We ran r2SCAN meta-GGA on monoclinic Na2SnTeO6 (P21/c) and found that its formation energy per atom is -1.64 eV/atom.
When tetragonal Sc3TiNi4 (P4/mmm) is calculated with r2SCAN meta-GGA, the N_3d(EF) of Sc in states/(eV·Sc atom) is 0.53, the N_3d(EF) of Ti in states/(eV·Ti atom) is 0.77 and the N_3d(EF) of Ni in states/(eV·Ni atom) is 0.41.
When La2Pd6BSb (R-3m) is calculated with r2SCAN meta-GGA, the shortest Pd–B distance is 2.07 Å, the shortest Pd–Sb distance is 2.71 Å and the shortest La–Pd distance is 3.03 Å.
When defect chalcopyrite HgGa2Te4 (I-4) is calculated with r²SCAN+rVV10, the mn* parallel to the (001) plane is 0.15 m_e and the effective mass of electrons along the crystallographic c axis is 0.24 m_e.